DFT results

Compound	Space group	Theory	Ordinary index no at 589 nm (E ⊥ c)	Refractive index at 589 nm for light polarized along c
La₂NiO₆Zn	R3̄	r²SCAN+U shifted to the HSE06 gap	3.04	2.99
CaCr₂O₆S₂Sr₄	P4̄m2	r²SCAN shifted to the HSE06 gap	2.06	2.08